formula, symmetry, method, lowest zone-centre optical mode frequency [1/cm], highest zone-centre vibrational frequency including the LO shift [1/cm]
lead chloride iodide, "P4/nmm, no. 129", r2SCAN+rVV10, 13, 221